Calculated properties

1. orthorhombic S<sub>3</sub>Sb<sub>2</sub>, Mg at the Sb position, at the 4c position, 6 × S at ⟨d⟩ = 2.84 Å: r²SCAN+rVV10 nearest-neighbour Mg–S distance, charge state +1 2.47 Å, displacement of Mg from the lattice site in charge state +1 0.80 Å